DFT results

[PBEsol ΔSCF on r2SCAN+rVV10 geometries] a-Al₂O₃ (7.2 OH/nm²), O atom (bonded to C, and to Al of the surface) of intact adsorbed HCHO, surface concentration Γ = 0.90 nm⁻² (remark: one small patch, and a learned potential made the glass; the surface is metastable, as it has a lower form; at best metastable, as a reacted form is lower; less sure, as electrons probably drifted into a level that the hole pulls down): O 1s core-electron binding energy (CEBE) from the adsorbate-free substrate's vacuum level on a scale anchored to one measured line = 539.21 eV, O 1s BE shift from the substrate signal = 3.17 eV
[PBEsol ΔSCF on r2SCAN+rVV10 geometries] amorphous HfO2 with 6.7 OH per nm², O atom (in CH3O3S; bonded to S) of reacted MeSO3H (split into CH3O3S (on Hf) and H (on O)), coverage 0.84 per nm² (remark: its lab check passed, but had no case like this; one small patch, and a learned potential made the glass; other products may be lower): O 1s core-electron binding energy (CEBE) from the adsorbate-free substrate's vacuum level on a scale anchored to one measured line = 536.23 eV, O 1s BE shift from the substrate signal = 1.72 eV